DFT results

| crystal | space group | method | result | measured |
|---|---|---|---|---|
| VOs | Pm-3m | DFT (r2SCAN) | net spin moment 0.4 μB/atom | - |
| Na2TiO3 | C2/m | DFT (r2SCAN) | density 3.60 g/cm^3; decomposition energy (negative if stable) 6 meV per atom; cohesive energy of the solid 5.22 eV per atom | Na2TiO3 (phase not stated): density = 3.19 g/cm³ |
| rock salt cadmium monosulfide | Fm-3m | r2SCAN+rVV10 | calculated Eg (direct) 2.46 eV | CdS (P63mc): band gap = 2.5 eV (298 K) |
| AgPbO2Cl | Cmcm | hybrid DFT (HSE06) | calculated electronic band gap 1.7 eV | - |